Computed values

HSE06 on r2SCAN geometries predicts that an O atom (bonded to 1 Ga and 3 Zn; 3.84 Å from the defect) at interstitial H (charge +1; as a hydroxyl; nearest metals Zn at 2.6 Å, Ga at 2.8 Å, In at 2.8 Å, In at 2.8 Å and Ga at 2.9 Å) in a-In–Ga–Zn–O with cation ratio In:Ga:Zn = 2:1:3 (remark: such values missed their lab check; a learned potential made the glass; includes a lasting rearrangement of the glass) has a C_Q (e²qQ/h) of ¹⁷O of -3.88 MHz.
HSE06 on r2SCAN geometries predicts that an O atom (bonded to 1 In and 2 Ga at 1.82 to 2.05 Å) in amorphous In-Ga oxide (In:Ga = 1:2) (defect-free, quenched sample 8) (remark: such values missed their lab check; a learned potential made the glass) has a C_Q (e²qQ/h) of ¹⁷O of 5.00 MHz.
r2SCAN meta-GGA gives an O atom (bonded to 1 Ga and 3 Zn at 1.87 to 2.13 Å) (the higher in coupling of 2 such) in amorphous Ga-Zn oxide (Ga:Zn = 1:2) (defect-free, quenched sample 7) (remark: such values missed their lab check; a learned potential made the glass) a C_Q (e²qQ/h) of ¹⁷O of 3.64 MHz and an asymmetry η_Q of the quadrupole coupling tensor of 0.39.
LAK on r2SCAN geometries predicts that an O atom (bonded to 1 In and 3 Zn; 2.68 Å from the defect) at interstitial H (charge -1; as a hydroxyl; nearest metals Zn at 2.5 Å, Zn at 2.6 Å, Zn at 2.6 Å, In at 2.7 Å and In at 2.7 Å) in amorphous In-Zn oxide (In:Zn = 1:2) (remark: such values missed their lab check; a learned potential made the glass; it may ionize in a larger cell; metals trap two of the electrons, and in HSE06 such forms are almost never as stable as charge +1; includes a lasting rearrangement of the glass) has a C_Q (e²qQ/h) of ¹⁷O of 2.23 MHz.
LAK on r2SCAN geometries predicts that an O atom (bonded to 1 In and 2 Ga; 2.89 Å from the defect) at an O vacancy holding one H (charge -1; as H on metal; the missing O was bonded to 1 In, 1 Ga and 1 Zn; nearest metals Zn at 1.7 Å, In at 2.0 Å, Ga at 2.6 Å, Ga at 3.4 Å and Ga at 3.6 Å) in amorphous InGaZnO4 (cooled at 3 K/ps) (remark: such values missed their lab check; a learned potential made the glass; metals trap two of the electrons, and in HSE06 such forms are almost never as stable as charge +1) has a C_Q (e²qQ/h) of ¹⁷O of 5.60 MHz.
r2SCAN meta-GGA predicts that an O atom (bonded to 4 In; 3.33 Å from the defect) at an O vacancy holding one H (charge +1; as H on metal; the missing O was bonded to 3 In and 1 Ga; nearest metals Ga at 1.8 Å, In at 2.2 Å, In at 2.5 Å, In at 2.8 Å and In at 3.6 Å) in amorphous In-Ga-Zn oxide (In:Ga:Zn = 10:1:1) (remark: such values missed their lab check; a learned potential made the glass; the structure isn't a minimum in HSE06) has a C_Q (e²qQ/h) of ¹⁷O of -0.80 MHz and an asymmetry η_Q of the quadrupole coupling tensor of 0.60.
r2SCAN meta-GGA gives an O atom (bonded to 2 In and 1 Ga; to 3 In and 1 Ga without the defect; 2.89 Å from the defect) at an O vacancy (charge +2; the missing O was bonded to 2 In and 1 Ga; nearest metals In at 2.0 Å, In at 2.1 Å, Ga at 2.4 Å, In at 2.9 Å and Ga at 3.4 Å) in amorphous In-Ga oxide (In:Ga = 2:1) (remark: such values missed their lab check; a learned potential made the glass; includes a lasting rearrangement of the glass) a C_Q (e²qQ/h) of ¹⁷O of 4.27 MHz and an asymmetry η_Q of the quadrupole coupling tensor of 0.58.
LAK on r2SCAN geometries gives an O atom (bonded to 3 In; 2.73 Å from the defect) at an O vacancy (charge 0; the missing O was bonded to 4 In; nearest metals In at 1.8 Å, In at 2.0 Å, In at 2.4 Å, In at 2.7 Å and In at 3.6 Å) in a-In–Ga–Zn–O with cation ratio In:Ga:Zn = 4:1:1 (remark: such values missed their lab check; a learned potential made the glass; it may ionize in a larger cell) a C_Q (e²qQ/h) of ¹⁷O of 4.58 MHz.
r2SCAN meta-GGA gives an O atom (bonded to 2 In and 2 Zn; 3.19 Å from the defect) at two interstitial H from a split H2 (charge 0; as one H on metal and a hydroxyl; the metals nearest to either H are Zn at 1.6 Å, Zn at 2.3 Å, Zn at 2.4 Å, Zn at 2.4 Å and Zn at 2.6 Å) in amorphous In-Zn oxide (In:Zn = 1:3) (remark: such values missed their lab check; a learned potential made the glass) a C_Q (e²qQ/h) of ¹⁷O of 1.44 MHz and an asymmetry η_Q of the quadrupole coupling tensor of 0.68.
LAK on r2SCAN geometries predicts that an O atom (bonded to 3 Ga; 2.82 Å from the defect) at an O vacancy holding one H (charge -1; as H on metal; the missing O was bonded to 3 Ga; nearest metals Ga at 1.9 Å, Ga at 2.1 Å, Ga at 2.2 Å, Ga at 3.2 Å and Ga at 3.3 Å) in amorphous In-Ga-O with In:Ga = 1:5 (remark: such values missed their lab check; a learned potential made the glass; metals trap two of the electrons, and in HSE06 such forms are almost never as stable as charge +1) has a C_Q (e²qQ/h) of ¹⁷O of 4.54 MHz.
HSE06 on r2SCAN geometries predicts that an O atom (bonded to 3 In; to 4 In without the defect; 2.52 Å from the defect) at interstitial H (charge -1; as H on metal; nearest metals In at 1.7 Å, In at 2.5 Å, In at 3.1 Å, In at 3.3 Å and In at 3.4 Å) in amorphous In-Zn-O with In:Zn = 5:1 (remark: such values missed their lab check; a learned potential made the glass; usually not the lowest form at this charge; includes a lasting rearrangement of the glass) has a C_Q (e²qQ/h) of ¹⁷O of 5.49 MHz.
HSE06 on r2SCAN geometries gives an O atom (bonded to 1 In and 2 Ga; 3.79 Å from the defect) at interstitial H (charge -1; as H on metal; nearest metals Ga at 1.5 Å, Ga at 2.5 Å, Ga at 2.7 Å, In at 2.9 Å and In at 3.2 Å) in a-In–Ga–Zn–O with cation ratio In:Ga:Zn = 2:3:1 (remark: such values missed their lab check; a learned potential made the glass; usually not the lowest form at this charge) a C_Q (e²qQ/h) of ¹⁷O of 6.56 MHz.
LAK on r2SCAN geometries gives an O atom (bonded to 2 Ga and 1 Zn; 1.88 Å from the defect) at interstitial H (charge +1; as a hydroxyl; nearest metals Ga at 2.3 Å, Ga at 2.4 Å, Ga at 2.6 Å, Zn at 2.6 Å and Ga at 3.1 Å) in amorphous Ga-Zn-O with Ga:Zn = 5:1 (remark: such values missed their lab check; a learned potential made the glass) a C_Q (e²qQ/h) of ¹⁷O of 4.64 MHz.
r2SCAN meta-GGA gives an O atom (bonded to 3 In and 1 Ga at 2.07 to 2.57 Å) in a-In–Ga–Zn–O with cation ratio In:Ga:Zn = 3:1:1 (defect-free, quenched sample 7) (remark: such values missed their lab check; a learned potential made the glass; the sign means little, as η is near 1) a C_Q (e²qQ/h) of ¹⁷O of 3.15 MHz and an asymmetry η_Q of the quadrupole coupling tensor of 0.94.
HSE06 on r2SCAN geometries gives an O atom (bonded to 1 Ga and 3 Zn; 2.58 Å from the defect) at interstitial H (charge -1; as H on metal; nearest metals Zn at 1.7 Å, Zn at 1.9 Å, Zn at 2.0 Å, Zn at 3.1 Å and Zn at 3.4 Å) in a-In–Ga–Zn–O with cation ratio In:Ga:Zn = 1:3:6 (remark: such values missed their lab check; a learned potential made the glass; usually not the lowest form at this charge; includes a lasting rearrangement of the glass) a C_Q (e²qQ/h) of ¹⁷O of 3.30 MHz.
HSE06 on r2SCAN geometries gives an O atom (bonded to 1 In and 3 Ga; to 1 In and 2 Ga without the defect; 3.54 Å from the defect) at an O vacancy holding two H (charge +2; as one H on metal and a hydroxyl; the missing O was bonded to 1 Ga and 3 Zn; nearest metals Zn at 1.8 Å, Zn at 1.9 Å, Ga at 2.2 Å, Zn at 2.9 Å and Ga at 3.3 Å) in amorphous In-Ga-Zn oxide (In:Ga:Zn = 1:3:2) (remark: such values missed their lab check; a learned potential made the glass) a C_Q (e²qQ/h) of ¹⁷O of 1.83 MHz.